Within DFT (PBE), Pt2Te3 (R-3m) (+2.4% uniaxial strain along [0001]) is found to have an average DOS within approximately ±0.2 eV of the Fermi level of 0.278 states/eV per atom.